Relaxed structures from a DFT study of C on N's site at the threading screw (c-type) dislocation in AlN (P63mc)

They can include metastable forms and reference structures, such as a clean host or a free molecule. Learned potentials proposed many of the starting structures, and made any amorphous part.

The defect in the dipole's cell (Al336CN335, charge +1), relaxed in r2SCAN:
672
Lattice="17.0646 -18.8737 2.4891 20.2065 18.8737 -2.4891 0 0 9.9566" pbc="T T T"
N 17.369 11.689 -1.352
N 26.645 11.665 -1.413
N 15.825 14.366 -1.37
N 20.455 11.696 -1.217
N 23.553 11.685 -1.238
N 18.903 14.415 -1.13
N 22.006 14.402 -1.066
Al 14.229 9.899 -1.037
Al 26.674 9.864 -0.862
Al 15.79 12.568 -0.864
Al 15.797 7.229 -0.829
Al 17.347 9.895 -0.78
N 20.451 17.112 -0.826
Al 25.119 7.175 -0.723
Al 20.45 9.891 -0.659
Al 23.562 9.881 -0.686
Al 25.121 12.57 -0.677
Al 17.339 4.508 -0.552
Al 18.894 7.196 -0.646
Al 22.003 7.191 -0.608
Al 18.896 12.593 -0.646
Al 22.009 12.583 -0.585
Al 17.334 15.289 -0.565
Al 20.442 4.501 -0.45
Al 23.558 4.495 -0.485
Al 20.455 15.281 -0.417
Al 18.89 1.811 -0.218
Al 21.993 1.808 -0.194
N 31.153 1.799 -0.071
N 4.92 4.515 -0.12
Al 23.524 -0.88 0.15
Al 1.81 0.886 0.069
Al 4.904 0.884 0.076
Al 35.969 0.883 0.11
N 7.983 4.625 0.086
Al 14.111 -0.927 0.202
Al 7.943 0.929 0.24
Al 32.772 0.94 0.225
N 9.334 2.082 0.166
N 32.809 4.479 0.209
Al 26.602 -0.91 0.34
N 9.598 7.221 0.394
Al 15.762 -3.585 0.497
Al 25.075 -3.586 0.548
Al 6.459 3.601 0.469
N 11.154 9.909 0.535
N 11.064 -4.515 0.601
N 11.158 4.516 0.581
N 29.777 -4.492 0.66
Al 29.72 -1.182 0.672
Al 11.061 1.498 0.668
N 29.707 4.456 0.733
Al 12.661 -3.538 0.825
Al 7.981 6.358 0.799
N 12.708 7.215 0.752
Al 26.62 -6.297 0.89
Al 31.31 3.468 0.913
Al 9.449 3.779 0.873
N 28.191 7.164 0.907
N 14.257 9.907 0.865
Al 28.132 -3.655 0.953
N 31.44 -1.878 0.982
N 12.869 1.967 1.035
N 26.637 9.86 1.038
N 15.811 12.599 1.035
N 7.978 -4.499 1.054
N 14.277 4.56 1.095
N 15.814 7.216 1.072
N 17.361 9.903 1.12
Al 11.129 -6.299 1.182
N 9.561 -1.744 1.218
N 26.619 4.47 1.186
Al 11.116 6.313 1.159
N 25.085 7.174 1.174
N 20.45 9.895 1.243
N 23.544 9.887 1.215
N 25.095 12.587 1.225
Al 9.572 -9.01 1.33
Al 29.737 -6.287 1.254
N 4.902 -4.484 1.34
N 17.34 4.476 1.348
Al 29.783 6.253 1.305
N 18.898 7.185 1.255
N 21.992 7.182 1.293
Al 12.67 9.006 1.307
N 18.907 12.61 1.255
N 22.001 12.599 1.315
N 17.36 15.32 1.333
N 28.14 1.731 1.43
N 23.535 4.472 1.417
Al 14.225 11.692 1.45
Al 9.564 -3.627 1.509
Al 31.305 -3.616 1.526
N 6.431 -1.78 1.519
N 20.436 4.474 1.451
Al 28.224 8.963 1.482
N 20.457 15.306 1.482
Al 8.017 -6.312 1.554
N 34.393 -1.727 1.568
N 15.761 1.749 1.584
N 25.048 1.772 1.644
Al 12.699 3.686 1.555
Al 14.232 6.349 1.57
Al 15.785 9.01 1.611
N 3.352 -1.772 1.653
N 18.87 1.769 1.683
N 21.972 1.771 1.708
Al 28.197 3.623 1.669
Al 26.659 6.291 1.674
Al 25.105 8.975 1.731
Al 26.654 11.64 1.669
Al 17.344 11.687 1.726
Al 15.795 14.367 1.691
Al 17.329 6.3 1.813
Al 18.891 8.991 1.795
Al 21.998 8.989 1.839
Al 23.556 11.679 1.84
Al 6.47 -3.615 1.91
Al 15.764 3.608 1.917
Al 20.438 6.295 1.923
Al 23.547 6.294 1.885
Al 20.448 11.687 1.859
Al 18.895 14.385 1.946
N 17.297 -0.931 1.998
N 20.422 -0.923 1.999
N 1.804 0.927 1.969
N 4.906 0.93 1.981
N 35.954 0.939 2.002
Al 25.092 3.613 2.018
Al 22.006 14.377 2.011
Al 3.361 -3.603 2.062
N 14.089 -0.979 2.122
N 23.536 -0.925 2.052
N 7.948 0.939 2.105
N 32.739 1.019 2.145
Al 18.873 3.602 2.086
Al 21.981 3.603 2.116
Al 7.885 -0.889 2.215
N 26.623 -0.943 2.217
Al 32.803 -0.893 2.171
Al 10.672 -0.723 2.197
Al 14.126 0.946 2.189
Al 20.457 17.071 2.25
N 18.873 -14.372 2.318
N 18.867 -3.611 2.268
N 21.985 -3.607 2.292
Al 4.898 -0.912 2.323
Al 35.963 -0.901 2.336
Al 17.304 0.91 2.344
N 15.748 -14.373 2.41
N 20.429 -6.291 2.444
N 15.747 -3.622 2.393
N 25.099 -3.611 2.449
Al 1.805 -0.907 2.354
Al 29.264 0.741 2.406
Al 20.414 0.911 2.389
Al 23.502 0.914 2.402
Al 26.507 0.903 2.355
N 10.972 0.995 2.428
N 6.477 3.626 2.375
N 17.316 -11.688 2.508
N 20.43 -11.673 2.477
N 18.873 -8.988 2.518
N 17.314 -6.303 2.494
N 23.546 -6.289 2.544
N 29.638 -0.961 2.51
N 23.527 -11.632 2.597
N 15.761 -9.01 2.632
N 21.983 -8.968 2.552
N 14.192 -11.693 2.691
N 25.105 -8.972 2.732
N 14.203 -6.349 2.693
N 12.633 -3.69 2.73
Al 15.734 -1.771 2.732
Al 18.86 -1.782 2.675
Al 21.969 -1.781 2.702
Al 3.362 1.786 2.658
Al 34.409 1.787 2.749
N 9.554 3.702 2.732
N 8.027 6.336 2.699
Al 20.429 -15.291 2.841
N 26.657 -6.288 2.791
Al 25.065 -1.784 2.83
Al 6.44 1.788 2.762
N 31.279 3.642 2.829
Al 17.325 -15.291 2.858
N 12.636 -9.008 2.89
Al 20.422 -4.476 2.922
N 28.194 -3.615 2.851
Al 14.218 -15.29 3.026
Al 18.881 -12.593 3.024
N 11.069 -11.703 3.007
Al 17.321 -4.482 2.971
Al 23.524 -4.477 3.015
Al 9.493 1.854 3.034
Al 4.914 4.492 2.955
Al 15.777 -12.596 3.128
Al 21.976 -12.579 3.07
Al 17.334 -9.899 3.142
Al 20.429 -9.882 3.104
Al 18.878 -7.184 3.073
Al 21.974 -7.171 3.102
N 11.081 -6.316 3.082
N 11.158 6.289 3.061
Al 23.519 -9.857 3.218
N 9.532 -9.008 3.228
Al 15.786 -7.212 3.195
N 29.776 -6.269 3.154
Al 14.237 -4.547 3.178
Al 28.184 -1.794 3.172
Al 7.98 4.53 3.217
Al 32.893 4.521 3.25
N 29.734 6.272 3.209
N 12.706 8.986 3.209
Al 14.226 -9.903 3.325
Al 25.076 -7.177 3.278
Al 26.608 -4.49 3.288
Al 12.722 -1.966 3.317
Al 12.666 -12.607 3.379
N 9.424 -3.733 3.378
N 31.333 -3.548 3.435
Al 31.382 1.936 3.429
N 28.191 8.968 3.383
N 14.261 11.683 3.35
Al 26.633 -9.865 3.468
Al 12.676 -7.215 3.479
N 7.957 -6.342 3.455
N 12.667 3.528 3.453
N 28.075 3.688 3.543
N 14.246 6.28 3.465
Al 9.565 7.204 3.465
N 15.806 8.984 3.51
Al 11.12 -9.915 3.631
Al 28.184 -7.175 3.577
N 26.61 6.311 3.577
N 25.081 8.982 3.633
Al 11.12 9.898 3.615
N 17.37 11.679 3.625
N 26.635 11.656 3.571
N 15.845 14.359 3.584
Al 11.098 -4.525 3.666
Al 29.728 -4.49 3.728
Al 11.073 4.505 3.679
N 17.345 6.273 3.713
N 18.904 8.978 3.695
N 21.995 8.983 3.74
N 23.549 11.692 3.741
Al 9.566 -7.223 3.842
N 6.431 -3.582 3.82
N 10.963 -1.376 3.796
N 15.782 3.566 3.808
Al 29.752 4.495 3.798
N 20.442 6.274 3.823
N 23.532 6.276 3.787
Al 12.66 7.199 3.842
N 20.456 11.693 3.76
N 18.911 14.403 3.848
N 25.069 3.58 3.925
Al 14.224 9.889 3.945
N 22.011 14.403 3.913
N 3.344 -3.575 3.962
N 29.618 1.344 3.988
N 18.881 3.575 3.984
N 21.978 3.574 4.016
Al 28.22 7.187 3.979
N 7.908 -0.87 4.062
N 32.853 -0.833 4.088
N 14.118 0.866 4.104
Al 14.192 4.492 4.148
Al 15.772 7.196 4.149
Al 26.664 9.865 4.12
Al 15.796 12.56 4.11
Al 7.968 -4.603 4.17
Al 9.287 -2.062 4.199
Al 31.333 -1.858 4.228
N 4.887 -0.877 4.223
N 35.974 -0.866 4.231
N 17.302 0.877 4.237
N 26.558 0.886 4.219
Al 17.34 9.883 4.199
N 20.468 17.108 4.151
N 1.803 -0.876 4.253
N 20.419 0.882 4.287
N 23.513 0.881 4.3
Al 12.449 1.767 4.26
Al 26.613 4.579 4.293
Al 18.881 7.191 4.331
Al 25.092 7.209 4.259
Al 20.445 9.889 4.32
Al 23.553 9.892 4.294
Al 18.898 12.584 4.334
Al 25.119 12.576 4.302
Al 4.904 -4.508 4.418
Al 27.962 2.041 4.423
Al 17.307 4.497 4.424
Al 21.989 7.196 4.371
Al 22.007 12.585 4.395
Al 17.349 15.273 4.418
Al 20.424 4.5 4.528
Al 23.529 4.507 4.495
N 15.801 -1.827 4.628
N 18.89 -1.81 4.574
N 22.004 -1.806 4.601
Al 34.4 -1.798 4.618
N 3.394 1.815 4.558
Al 15.698 1.804 4.603
N 34.488 1.849 4.635
Al 20.461 15.278 4.562
N 20.433 -15.258 4.741
Al 3.354 -1.809 4.737
Al 6.436 -1.812 4.656
N 25.149 -1.8 4.726
N 6.527 1.813 4.664
N 17.318 -15.255 4.757
N 20.441 -4.493 4.823
Al 18.851 1.809 4.753
Al 21.962 1.813 4.791
Al 25.044 1.827 4.757
N 14.199 -15.242 4.918
N 18.882 -12.573 4.924
N 17.329 -4.509 4.871
N 23.566 -4.486 4.918
N 9.708 1.862 4.892
N 4.948 4.507 4.858
N 15.764 -12.573 5.027
N 21.992 -12.562 4.972
N 17.331 -9.895 5.041
N 20.44 -9.876 5.005
N 18.885 -7.192 4.973
N 21.998 -7.176 5.003
Al 1.839 0.888 5.046
N 23.549 -9.86 5.119
N 15.786 -7.234 5.094
N 14.263 -4.623 5.074
N 28.397 -1.745 5.138
Al 17.34 -0.883 5.071
Al 20.434 -0.882 5.076
Al 23.543 -0.877 5.128
Al 4.947 0.882 5.065
Al 36.029 0.894 5.071
N 8.063 4.525 5.108
N 32.909 4.6 5.147
Al 17.325 -17.085 5.155
N 14.208 -9.889 5.224
N 25.116 -7.178 5.178
N 26.684 -4.483 5.184
N 12.909 -2.083 5.151
Al 14.299 -0.93 5.227
Al 8.138 0.924 5.17
N 12.646 -12.556 5.271
Al 18.882 -3.578 5.347
Al 26.676 -0.85 5.276
Al 33.031 0.952 5.269
N 31.586 2.049 5.267
Al 18.882 -14.391 5.395
N 26.667 -9.874 5.367
N 12.646 -7.22 5.382
Al 21.985 -3.575 5.371
N 9.613 7.211 5.363
Al 15.781 -14.39 5.49
N 11.088 -9.908 5.533
N 28.225 -7.187 5.477
Al 20.432 -6.274 5.523
Al 15.786 -3.6 5.459
Al 25.089 -3.566 5.54
Al 6.486 3.585 5.464
N 11.156 9.907 5.514
Al 17.337 -11.695 5.585
Al 20.431 -11.682 5.555
Al 18.884 -8.984 5.595
Al 21.979 -8.968 5.632
Al 17.336 -6.289 5.568
Al 23.535 -6.269 5.624
N 11.086 -4.516 5.566
N 29.795 -4.509 5.623
Al 11.181 -1.504 5.649
N 11.18 4.511 5.573
Al 23.518 -11.659 5.685
Al 15.794 -9.009 5.711
N 9.536 -7.217 5.743
N 29.738 4.476 5.693
N 12.704 7.205 5.739
Al 14.234 -11.685 5.763
Al 25.083 -8.971 5.81
Al 14.264 -6.357 5.786
Al 29.919 1.39 5.814
Al 9.584 3.534 5.796
Al 8.023 6.303 5.77
N 14.256 9.904 5.843
Al 26.636 -6.275 5.869
Al 12.794 -3.78 5.86
Al 28.194 -3.581 5.891
Al 31.454 3.752 5.947
N 28.192 7.18 5.881
Al 12.676 -9.008 5.967
N 9.373 -1.969 6.012
N 14.265 4.493 6.031
N 15.806 7.199 6.045
N 26.647 9.883 6.021
N 15.822 12.588 6.01
Al 11.124 -11.696 6.094
Al 11.127 -6.314 6.147
N 7.965 -4.562 6.075
N 31.363 -1.884 6.105
Al 11.115 6.294 6.15
N 17.361 9.893 6.097
Al 29.733 -6.293 6.238
N 12.679 1.739 6.2
N 26.64 4.497 6.201
N 18.899 7.184 6.232
N 25.091 7.185 6.161
N 20.452 9.895 6.222
N 23.548 9.893 6.195
N 18.911 12.606 6.235
N 25.106 12.598 6.202
Al 9.574 -9.007 6.305
N 4.902 -4.477 6.318
N 28.147 1.852 6.264
N 17.34 4.481 6.327
Al 29.782 6.275 6.28
N 21.995 7.183 6.272
Al 12.672 9 6.287
N 22.007 12.601 6.295
N 17.367 15.314 6.323
Al 29.745 -1.163 6.431
N 20.442 4.475 6.429
N 23.543 4.471 6.395
Al 14.228 11.692 6.423
Al 9.543 -3.688 6.535
Al 31.319 -3.69 6.513
N 34.435 -1.766 6.514
N 15.811 1.778 6.507
Al 12.678 3.621 6.486
Al 14.227 6.306 6.524
Al 28.229 8.977 6.462
N 20.465 15.305 6.461
Al 8.011 -6.351 6.556
N 3.371 -1.768 6.638
N 6.481 -1.751 6.553
Al 15.782 8.999 6.584
Al 26.677 11.674 6.647
N 18.889 1.774 6.654
N 21.995 1.772 6.691
N 25.113 1.761 6.652
Al 28.22 3.632 6.696
Al 26.668 6.31 6.674
Al 25.113 8.989 6.714
Al 17.348 11.679 6.705
Al 15.807 14.348 6.69
Al 17.33 6.301 6.791
Al 18.894 8.989 6.773
Al 22.003 8.991 6.818
Al 20.453 11.688 6.838
Al 23.566 11.686 6.818
Al 6.477 -3.609 6.89
N 1.842 0.927 6.947
Al 15.771 3.613 6.894
Al 20.441 6.295 6.901
Al 23.552 6.295 6.865
Al 18.902 14.384 6.925
Al 3.366 -3.6 7.045
N 17.339 -0.929 6.977
N 20.439 -0.921 6.977
N 23.544 -0.923 7.022
N 4.955 0.932 6.96
N 36.03 0.938 6.972
Al 25.106 3.61 7
Al 22.017 14.38 6.989
N 17.354 -17.052 7.051
N 14.295 -0.942 7.092
N 33.057 0.944 7.102
N 8.16 0.978 7.09
Al 18.88 3.605 7.061
Al 21.991 3.604 7.098
N 18.881 -3.611 7.248
Al 8.114 -0.947 7.16
N 26.651 -0.921 7.153
Al 32.93 -0.88 7.168
Al 11.574 0.713 7.18
Al 14.358 0.886 7.201
Al 20.469 17.072 7.228
N 18.893 -14.369 7.296
N 21.994 -3.607 7.271
Al 1.822 -0.907 7.333
Al 4.936 -0.909 7.306
Al 35.987 -0.902 7.311
N 30.301 0.401 7.348
Al 17.343 0.913 7.318
Al 26.706 0.957 7.326
N 15.781 -14.359 7.389
N 20.436 -6.293 7.423
N 15.769 -3.624 7.365
N 25.109 -3.596 7.434
N 11.268 -1.003 7.411
Al 20.434 0.913 7.366
Al 23.546 0.916 7.38
N 6.501 3.623 7.359
N 17.33 -11.681 7.486
N 20.444 -11.676 7.456
N 18.882 -8.988 7.496
N 21.994 -8.977 7.531
N 17.324 -6.304 7.47
N 23.553 -6.287 7.523
N 23.554 -11.662 7.582
N 15.772 -8.998 7.612
Al 3.393 1.786 7.633
N 14.22 -11.655 7.664
N 25.111 -8.975 7.709
N 14.219 -6.334 7.687
N 12.69 -3.704 7.72
Al 18.883 -1.781 7.658
Al 21.981 -1.778 7.68
Al 6.514 1.772 7.698
N 9.613 3.687 7.701
N 8.041 6.347 7.661
Al 17.348 -15.287 7.838
Al 20.448 -15.29 7.819
N 26.666 -6.283 7.763
N 28.225 -3.569 7.776
Al 15.804 -1.788 7.753
Al 25.076 -1.757 7.787
Al 34.521 1.79 7.779
N 31.331 3.589 7.794
N 12.642 -8.996 7.868
Al 17.334 -4.487 7.947
Al 20.431 -4.478 7.901
Al 4.927 4.486 7.937
Al 14.254 -15.268 7.994
Al 18.892 -12.592 8.002
N 11.085 -11.686 7.998
N 11.086 -6.29 8.049
Al 23.533 -4.473 7.995
Al 12.749 -1.858 8.023
Al 31.485 1.714 8.023
Al 15.792 -12.584 8.103
Al 21.989 -12.587 8.052
Al 17.341 -9.894 8.121
Al 20.436 -9.885 8.083
Al 18.885 -7.185 8.051
Al 21.982 -7.175 8.08
N 29.771 -6.262 8.139
Al 8.009 4.545 8.147
N 11.163 6.312 8.051
Al 23.532 -9.874 8.195
N 9.537 -8.988 8.207
Al 15.797 -7.205 8.182
Al 14.265 -4.53 8.206
Al 26.632 -4.478 8.243
Al 28.058 -1.759 8.246
N 29.739 6.214 8.182
N 12.71 9 8.186
Al 14.239 -9.881 8.307
Al 25.083 -7.177 8.253
Al 9.524 1.964 8.29
Al 32.907 4.473 8.272
N 14.263 11.689 8.323
Al 12.712 -12.543 8.37
Al 26.636 -9.875 8.445
N 31.367 -3.621 8.396
N 9.574 -3.532 8.434
C 29.69 -0.55 8.414
N 12.821 3.729 8.355
N 14.288 6.337 8.425
Al 9.568 7.21 8.448
N 28.197 8.947 8.362
Al 12.679 -7.202 8.454
N 7.997 -6.284 8.452
N 15.817 9.005 8.485
Al 11.124 -9.897 8.613
Al 28.184 -7.175 8.56
N 28.22 3.429 8.596
Al 11.146 4.521 8.639
N 26.652 6.236 8.569
N 25.097 8.963 8.612
Al 11.121 9.9 8.592
Al 11.169 -4.507 8.664
Al 29.731 -4.475 8.715
N 17.358 6.284 8.694
N 18.909 8.983 8.674
N 22.001 8.98 8.718
Al 9.583 -7.202 8.833
N 6.46 -3.567 8.781
N 11.283 1.372 8.775
N 15.814 3.58 8.804
Al 29.825 4.422 8.796
N 20.452 6.275 8.801
N 23.546 6.265 8.763
Al 12.678 7.216 8.808
N 3.361 -3.574 8.944
N 25.095 3.555 8.892
N 32.947 -0.838 9.025
N 14.339 0.868 9.048
N 18.903 3.575 8.961
N 21.997 3.573 8.996
Al 28.238 7.157 8.966
Al 8.047 -4.495 9.128
Al 31.471 -1.889 9.102
N 8.121 -0.866 9.075
Al 14.275 4.6 9.147
Al 9.783 -1.771 9.236
N 1.819 -0.878 9.232
N 4.939 -0.876 9.199
N 35.988 -0.87 9.211
N 26.683 0.847 9.237
N 17.36 0.878 9.218
Al 12.957 2.059 9.179
N 20.446 0.88 9.264
N 23.552 0.874 9.274
Al 26.691 4.456 9.259
Al 4.932 -4.496 9.393
Al 28.327 1.682 9.509
N 3.359 1.815 9.532
Al 6.539 -1.804 9.572
N 18.865 -1.808 9.559
N 21.987 -1.807 9.581
Al 34.42 -1.79 9.619
N 6.445 1.829 9.593
Al 15.807 1.81 9.645
N 17.337 -15.255 9.739
N 20.449 -15.257 9.719
Al 3.385 -1.806 9.707
N 15.725 -1.812 9.655
N 25.099 -1.813 9.692
Al 25.118 1.804 9.698
N 34.379 1.814 9.682
N 17.304 -4.501 9.85
N 20.429 -4.493 9.802
N 14.229 -15.251 9.897
N 18.885 -12.57 9.903
N 23.549 -4.495 9.895
N 12.543 -1.864 9.881
N 15.769 -12.568 10.003
N 21.997 -12.566 9.952
N 17.323 -9.886 10.021
N 20.437 -9.876 9.984
N 18.874 -7.188 9.953
N 21.99 -7.179 9.98
Al 17.363 -17.086 10.138
N 23.546 -9.863 10.093
N 15.76 -7.206 10.079
N 14.185 -4.525 10.097
N 26.654 -4.533 10.144
N 28.122 -1.955 10.095
Al 17.304 -0.881 10.06
Al 20.42 -0.883 10.055
N 14.202 -9.892 10.207
N 25.104 -7.192 10.153
N 12.655 -12.59 10.27
N 26.667 -9.872 10.346
Al 18.868 -3.578 10.325
Al 21.974 -3.577 10.349
Al 18.894 -14.388 10.374
N 12.631 -7.214 10.352
Al 15.794 -14.383 10.465
Al 20.434 -11.683 10.533
N 11.085 -9.919 10.512
N 28.222 -7.186 10.46
Al 20.425 -6.274 10.501
Al 17.337 -11.689 10.564
Al 18.88 -8.981 10.574
Al 21.976 -8.97 10.608
Al 17.324 -6.282 10.551
Al 23.527 -6.276 10.6
Al 23.524 -11.661 10.654
Al 15.782 -8.995 10.691
N 9.539 -7.214 10.73
Al 14.235 -11.692 10.75
Al 25.078 -8.977 10.787
Al 14.222 -6.305 10.758
Al 12.671 -9.004 10.946
Al 11.121 -11.716 11.067
N 17.309 -17.061 12.039
